ordered CdS₀.₆Se₀.₄ [Cm]
functional: LDA
direction-averaged hole mass mh (harmonic mean): 0.172 m_0

Mg₂HfGeO₆ [R3], uniaxial strain ∥ [0001]: +3.6%
functional: SCAN
conduction-band effective mass: 0.46 m_0

CCl3F3Ge [C2/m]
functional: r²SCAN+D3(BJ)
cell volume per atom: 22 Å³ per atom

TaPd₆Zn [P4/mmm], at 3 GPa
functional: HSE12s
cell volume per atom: 15 Å³ per atom